Calculated properties

Q: What does HSE give for BaCaSe2 [R-3m]?
A: The electronic permittivity is 4.94, the refractive index is 2.22, the birefringence is 0.019, the reflectance below the gap is 0.144 and the electronic polarisability is 16.6 Å³ per formula unit.

Q: What does HSE give for hexagonal tungsten trioxide [P6/mmm, No. 191]?
A: The electronic permittivity is 5.90, the refractive index is 2.43, the birefringence is 0.101, the reflectance below the gap is 0.174 and the electronic polarisability is 8.85 Å³ per formula unit.
When WO3 (P21/c) is measured, the electronic permittivity is 5 (300 K), the refractive index is 2.5 (single crystal, 298 K, mean of principal indices, modified Chaulnes method) and the size of the birefringence is 0.42 (single crystal, 298 K, maximum birefringence, modified Chaulnes method).

Q: What does r²SCAN give for ZnSiO3 (zinc metasilicate) [Ibam, No. 72]?
A: The electronic permittivity is 2.80, the ionic permittivity is 3.24, the refractive index is 1.67, the birefringence is 0.084, the reflectance below the gap is 0.063 and the electronic polarisability is 5.53 Å³ per formula unit.
In experiments on ZnSiO3 (amorphous), the refractive index is 1.65 (at 589 nm).

Task: estimate the HSE result for CaCuSF [P4/nmm].
Answer: electronic permittivity 4.72, refractive index 2.17, birefringence 0.279, reflectance below the gap 0.137 and electronic polarisability 7.93 Å³ per formula unit

Task: estimate the HSE result for Cr1 O6 Se1 Sr1 [C2, No. 5].
Answer: electronic permittivity 3.87, refractive index 1.97, birefringence 0.375, reflectance below the gap 0.106 and electronic polarisability 13.3 Å³ per formula unit

Q: What does r²SCAN give for Rh1 Sn1 V1 [F-43m, No. 216]?
A: The electronic permittivity is 29.8, the ionic permittivity is 14.6, the refractive index is 5.46, the birefringence is 0.000, the reflectance below the gap is 0.477 and the electronic polarisability is 11.8 Å³ per formula unit.

Q: What does HSE give for Mg30CdZnO32 [P4/mmm]?
A: The electronic permittivity is 3.07, the refractive index is 1.75, the birefringence is 0.005, the reflectance below the gap is 0.075 and the electronic polarisability is 59.0 Å³ per formula unit.

Task: estimate the r²SCAN result for BaB2S4 [Cc].
Answer: electronic permittivity 4.53, ionic permittivity 4.43, refractive index 2.13, birefringence 0.156, reflectance below the gap 0.130 and electronic polarisability 19.6 Å³ per formula unit

Task: estimate the r2SCAN+rVV10 and HSE06 result for I1 Nb1 Se1 [R3m, No. 160].
Answer: electronic permittivity 7.86, ionic permittivity 1.17, refractive index 2.80, birefringence 0.086, reflectance below the gap 0.225 and electronic polarisability 13.2 Å³ per formula unit

Q: What does HSE give for 12R-Rb2LiFeF6?
A: The electronic permittivity is 2.22, the refractive index is 1.49, the birefringence is 0.003, the reflectance below the gap is 0.039 and the electronic polarisability is 9.81 Å³ per formula unit.

Q: What does HSE give for F6 Fe1 Sn1 [P-1, No. 2]?
A: The electronic permittivity is 2.19, the refractive index is 1.48, the birefringence is 0.014, the reflectance below the gap is 0.037 and the electronic polarisability is 7.45 Å³ per formula unit.

Q: What does HSE give for half-Heusler ZrRhSb?
A: The electronic permittivity is 14.2, the refractive index is 3.77, the birefringence is 0.000, the reflectance below the gap is 0.337 and the electronic polarisability is 12.1 Å³ per formula unit.

Q: What does r²SCAN give for CuPF6 (copper(I) hexafluorophosphate) [Fm-3m, No. 225] (remark: has imaginary modes)?
A: The electronic permittivity is 2.05, the refractive index is 1.43, the birefringence is 0.000, the reflectance below the gap is 0.032, the electronic polarisability is 6.98 Å³ per formula unit and the highest polar longitudinal frequency is 882 cm-1.

Task: estimate the r²SCAN result for As4 La2 O9 [P-1, No. 2].
Answer: electronic permittivity 3.71, refractive index 1.93, birefringence 0.066, reflectance below the gap 0.100, electronic polarisability 28.1 Å³ per formula unit and highest polar longitudinal frequency 832 cm-1

Q: What does r²SCAN give for yttrium aluminum garnet (YAG)?
A: The electronic permittivity is 3.40, the ionic permittivity is 7.71, the refractive index is 1.84, the birefringence is 0.000, the reflectance below the gap is 0.088 and the electronic polarisability is 23.0 Å³ per formula unit.
Experimentally, it has an electronic permittivity of 3.5 (garnet) and a refractive index of 1.823 (garnet, at 1064 nm).

Q: What does r²SCAN give for Bi1 Co1 Zr1 [F-43m, No. 216]?
A: The electronic permittivity is 18.6, the ionic permittivity is 9.57, the refractive index is 4.32, the birefringence is 0.000, the reflectance below the gap is 0.389 and the electronic polarisability is 12.1 Å³ per formula unit.

Task: estimate the HSE result for Ag1 Al2 Au1 Te4 [I-4, No. 82].
Answer: electronic permittivity 8.18, refractive index 2.86, birefringence 0.042, reflectance below the gap 0.232 and electronic polarisability 40.3 Å³ per formula unit

Q: What does r²SCAN give for LaTa7O19 (lanthanum heptatantalate) [P-6c2, No. 188]?
A: The electronic permittivity is 5.12, the ionic permittivity is 33.9, the refractive index is 2.26, the birefringence is 0.070, the reflectance below the gap is 0.150 and the electronic polarisability is 46.7 Å³ per formula unit.

Task: estimate the HSE result for Ca2 Hf1 O6 Ti1 [P21/c, No. 14].
Answer: electronic permittivity 4.38, refractive index 2.09, birefringence 0.011, reflectance below the gap 0.125 and electronic polarisability 15.1 Å³ per formula unit

Task: estimate the HSE result for RuTe2 [Pa-3].
Answer: electronic permittivity 14.8, refractive index 3.85, birefringence 0.000, reflectance below the gap 0.345 and electronic polarisability 13.1 Å³ per formula unit

Task: estimate the HSE result for Li8PbO6 (octalithium plumbate) [R-3, No. 148].
Answer: electronic permittivity 3.29, refractive index 1.81, birefringence 0.036, reflectance below the gap 0.083 and electronic polarisability 14.2 Å³ per formula unit

Task: estimate the r2SCAN and r2SCAN+rVV10 result for SrCaTe2 [R-3m].
Answer: electronic permittivity 5.65, ionic permittivity 5.04, refractive index 2.38, birefringence 0.002, reflectance below the gap 0.166 and electronic polarisability 20.0 Å³ per formula unit

Task: estimate the HSE result for Al2V4O9 [C2/c].
Answer: electronic permittivity 4.79, refractive index 2.19, birefringence 0.096, reflectance below the gap 0.139 and electronic polarisability 19.2 Å³ per formula unit

Task: estimate the r2SCAN and r2SCAN+rVV10 result for SmSI-type hafnium nitride chloride.
Answer: electronic permittivity 4.85, ionic permittivity 5.52, refractive index 2.20, birefringence 0.335, reflectance below the gap 0.141 and electronic polarisability 6.81 Å³ per formula unit